{"formula": "(111) Li4AlBO2N2 surface", "sg": "Pmmn", "xc": "r²SCAN", "surface energy γ [J/m2]": 0.99}
{"formula": "Sc2MnFeRu2", "sg": "Ama2", "case": "(211) surface", "xc": "r²SCAN", "surface energy γ [J/m2]": 1.99}
{"formula": "GeMoSe5", "sg": "Pc", "xc": "r2SCAN+rVV10", "average volume per atom [A^3/atom]": 26.2}
{"formula": "4H-Ge", "xc": "r²SCAN", "theoretical density [g/cm^3]": 5.29, "energy relative to competing phases [meV per atom]": 8, "cohesion energy [eV per atom]": 3.87, "expt.": "Ge (diamond structure, Fd-3m): cohesive energy = 372 kJ/mol; Ge (fcc, Fd-3m): density = 5.32 g/cm³ (293 K)"}
{"formula": "LiZn2CoMn2O8", "sg": "Cmc21", "xc": "r2SCAN+U", "theoretical density [g/cm^3]": 5.33, "energy relative to competing phases [meV per atom]": 42}
{"formula": "ErMn3B", "sg": "P4mm", "xc": "r²SCAN", "remark": "4f moments left out", "net spin moment [μB/atom]": 1.71}
{"formula": "BaPdSc2O6", "sg": "P-1", "xc": "r²SCAN", "net spin moment [μB/atom]": 0.00}
{"formula": "Y2Mn2O5", "sg": "I4/mmm", "xc": "r2SCAN+U", "maximum local moment m_max [Bohr magnetons]": 4.06, "magnetisation μ0M [T]": 0.00, "energy by which FM order is favored over the best competing order [meV per magnetic atom]": -89}
{"formula": "V2OF2", "sg": "P-3m1", "xc": "r2SCAN+rVV10", "net spin moment [μB/atom]": 0.00}
{"formula": "CuSnOF7", "sg": "P1", "xc": "r2SCAN+rVV10", "average volume per atom [A^3/atom]": 12.1}
{"formula": "Hf3W2Tc4Zn", "sg": "P4/mmm", "xc": "r²SCAN", "theoretical density [g/cm^3]": 13.77, "energy relative to competing phases [meV per atom]": 47, "cohesion energy [eV per atom]": 6.49, "electronic density of states at the Fermi level N(EF) [per eV per atom]": 0.30}
{"formula": "(0001) TcRu3 surface", "sg": "P63/mmc", "xc": "r²SCAN", "electron work function [eV]": 4.82}
{"formula": "BaPt2O5", "sg": "P-3m1", "xc": "r²SCAN", "ΔHf [eV per atom]": -1.29}
{"formula": "CsScO2", "sg": "I-42d", "xc": "HSE06", "calculated lowest direct bandgap [eV]": 5.24}
{"formula": "Sc2GeS3", "sg": "P-3m1", "xc": "r²SCAN", "net spin moment [μB/atom]": 0.00}
{"formula": "Na2O", "sg": "Fm-3m", "xc": "HSE06", "calculated lowest direct bandgap [eV]": 3.50}